| Compound | Space group | Theory | Result |
|---|---|---|---|
| intermetallic CrAu₁₄Zn | Amm2, orthorhombic | DFT-r2SCAN | Cr 3d PDOS at EF (states/eV/Cr atom) 0.37; Au 5d PDOS at EF (states/eV/Au atom) 0.091; Zn 3d PDOS at EF (states/eV/Zn atom) 0.005 |
| intermetallic RbPtPb | C2/m, monoclinic | DFT-r2SCAN | Pt 5d PDOS at EF (states/eV/Pt atom) 0.22; Pb 6s PDOS at EF (states/eV/Pb atom) 0.026; Pb 6p PDOS at EF (states/eV/Pb atom) 0.49 |